Within r2SCAN, monoclinic ordered Mg$_{0.4}$Zn$_{0.6}$S$_{0.8}$Se$_{0.2}$ (space group Cm, monoclinic) is found to have a calculated band gap of 2.7 eV.
Within r2SCAN, hexagonal Al$_3$AsSb$_2$(10$\bar{1}$0) surface (space group P6$_3$mc, hexagonal) (d$_{slab}$ = 7.3 Å) is found to have a calculated band gap of 1.2 eV.
Within PBEsol, the (100) surface of RuCo2Cu (space group I-4m2) (5.3 Å film) is found to have a calculated band gap of 0.0 eV.
A sheet of TiNbSe (space group P4/nmm) (1 layer) was studied in PBEsol+DMFT, where its calculated band gap equals 0.0 eV.